Simulation summary

GGA-PBEsol run on Au replacing Cu at the Σ5 [001](310) symmetrical tilt boundary of fcc Cu, areal density of 1 Au per 0.20 nm² of interface, extension normal to the interface at 0 K, in-plane cell vectors frozen, 40-site bicrystal, minimum width 3.6 Å, interfaces 12 Å apart, strain relative to the Au-free bicrystal length, tensile stress positive (remark: not fully relaxed) finished: stress along the loading direction at 20.25% strain = 13.1 GPa, stress along the loading direction at 21% strain = 11.6 GPa